Calculated properties

| Formula | Space group | System | Functional | Density of states within about 0.4 eV of the Fermi level [states/eV per atom] |
|---|---|---|---|---|
| hcp Mg | - | - | DFT (PBE) | 0.388 |
| ordered Sn₀.₃₇₅Si₀.₆₂₅ | R3m, #160 | indium substitutional on tin (site 1 of 3), 1 in every 12 substituted | WC | 0.114 |